First-principles data

InGa2PBi2 in I-4m2 by GGA-PBE -> elastic constant C33 59.06 GPa, elastic constant C44 21.94 GPa
WReSSe3 in P3m1, pressurized to 4 GPa by PBE+D3(BJ) -> change in volume -6.519 %
In2PAs in P3m1, biaxially strained by +2% in the (0001) plane by GGA-PBEsol -> lowest optical phonon at the zone centre (negative if imaginary) 29.42 cm⁻¹
rock-salt CsF in Fm-3m by r²SCAN -> calculated smallest direct gap 6.218 eV